Crystal & Symmetry & Case & Functional & Density of states within about 0.2 eV of the Fermi energy [states/eV per atom] \\
\hline
yttrium platinum gallium germanide YPt$_{2}$GaGe & P4/nmm, #129 & - & r²SCAN+SOC & 0.535 \\
(11-20)-oriented ordered NbW$_{0.5}$Mo$_{0.5}$C$_{2}$ surface & P3m1, #156 & 4.4 Å slab & r2SCAN & 0.559 \\